DFT-r2SCAN predicts that the 11 O atoms (those within 4 Å of the defect) at an O vacancy holding one H (charge -1; as H on metal; the missing O was bonded to 3 Ga; nearest metals Ga at 1.9 Å, Ga at 2.2 Å, Ga at 2.5 Å, Ga at 2.5 Å and Ga at 2.9 Å) in amorphous In-Ga-O with In:Ga = 1:2 (remark: not checked against measurements; a learned potential made the glass; metals trap two of the electrons, and in HSE06 such forms are almost never as stable as charge +1; includes a lasting rearrangement of the glass; without the cell's charged background, about 0.2 eV higher per unit of positive charge) has a mean initial-state O 1s binding-energy shift (relative to the same atoms without the defect) of -0.10 eV.